First-principles data

Within PBE+U, K2MgNiF6 (P4/mmm) is found to have a maximum local spin moment of 1.830 Bohr magnetons. Within DFT-r2SCAN, Mg1 Mn2 O4 (Fddd) is found to have a maximum local spin moment of 3.710 Bohr magnetons.